LAK on r2SCAN geometries run on amorphous In-Ga-Zn-O (In:Ga:Zn = 3:2:1), Ga atom (bonded to 4 O; 3.33 Å from the defect) at an O vacancy (charge 0; the missing O was bonded to 1 In and 2 Ga; nearest metals Ga at 1.5 Å, Ga at 1.7 Å, In at 2.7 Å, Ga at 3.3 Å and Zn at 3.6 Å) (remark: such values missed their lab check; a learned potential made the glass) finished: C_Q(⁷¹Ga) = -9.6 MHz
LAK on r2SCAN geometries run on amorphous In-Ga-O with In:Ga = 1:5, Ga atom (bonded to 4 O; 2.99 Å from the defect) at an O vacancy holding one H (charge +1; as H on metal; the missing O was bonded to 4 Ga; nearest metals Ga at 1.9 Å, Ga at 2.1 Å, Ga at 2.5 Å, Ga at 2.7 Å and Ga at 3.0 Å) (remark: such values missed their lab check; a learned potential made the glass; the structure isn't a minimum in HSE06; includes a lasting rearrangement of the glass) finished: C_Q(⁷¹Ga) = 19.4 MHz
LAK on r2SCAN geometries run on amorphous In-Ga oxide (In:Ga = 2:1), Ga atom (bonded to 5 O at 1.83 to 2.29 Å), defect-free, quenched sample 3 (remark: such values missed their lab check; a learned potential made the glass) finished: C_Q(⁷¹Ga) = 27.3 MHz
HSE06 on r2SCAN geometries run on amorphous In-Ga-Zn oxide (In:Ga:Zn = 1:4:1), Ga atom (bonded to 4 O; 3.05 Å from the defect) at an O vacancy (charge +2; the missing O was bonded to 1 In, 1 Ga and 1 Zn; nearest metals Ga at 2.0 Å, Zn at 2.3 Å, In at 2.8 Å, Ga at 3.1 Å and Zn at 3.1 Å) (remark: such values missed their lab check; a learned potential made the glass; includes a lasting rearrangement of the glass) finished: C_Q(⁷¹Ga) = 9.6 MHz
HSE06 on r2SCAN geometries run on amorphous In-Ga-Zn-O (In:Ga:Zn = 1:3:6), Ga atom (bonded to 4 O; 3.65 Å from the defect) at an O vacancy holding two H (charge 0; as two H on metals; the missing O was bonded to 1 Ga and 3 Zn; nearest metals Ga at 1.6 Å, Zn at 2.1 Å, Zn at 2.2 Å, Zn at 2.7 Å and Zn at 3.4 Å) (remark: such values missed their lab check; a learned potential made the glass; the sign means little, as η is near 1) finished: C_Q(⁷¹Ga) = -20.7 MHz
HSE06 on r2SCAN geometries run on amorphous In-Ga-Zn-O (In:Ga:Zn = 2:1:2), Ga atom (bonded to 4 O and 1 H; to 5 O without the defect; 1.56 Å from the defect) at an O vacancy holding one H (charge -1; as H on metal; the missing O was bonded to 2 In and 1 Ga; nearest metals Ga at 1.6 Å, In at 1.6 Å, In at 2.8 Å, Ga at 3.2 Å and Zn at 3.5 Å) (remark: such values missed their lab check; a learned potential made the glass; it may ionize in a larger cell; metals trap two of the electrons, and in HSE06 such forms are almost never as stable as charge +1) finished: C_Q(⁷¹Ga) = 15.5 MHz
LAK on r2SCAN geometries run on amorphous In-Ga oxide (In:Ga = 1:2), Ga atom (bonded to 4 O; 2.45 Å from the defect) at interstitial H (charge -1; as a hydroxyl; nearest metals Ga at 2.3 Å, Ga at 2.5 Å, Ga at 2.5 Å, Ga at 2.6 Å and In at 3.0 Å) (remark: such values missed their lab check; a learned potential made the glass; metals trap two of the electrons, and in HSE06 such forms are almost never as stable as charge +1; includes a lasting rearrangement of the glass; the sign means little, as η is near 1) finished: C_Q(⁷¹Ga) = 24.8 MHz
r2SCAN meta-GGA run on amorphous In-Ga-Zn-O (In:Ga:Zn = 1:2:1), Ga atom (bonded to 4 O; 2.29 Å from the defect) at interstitial H (charge +1; as a hydroxyl; nearest metals Ga at 2.3 Å, In at 2.6 Å, Ga at 2.8 Å, Ga at 2.8 Å and Ga at 2.9 Å) (remark: such values missed their lab check; a learned potential made the glass) finished: C_Q(⁷¹Ga) = -20.2 MHz, electric field gradient asymmetry parameter = 0.84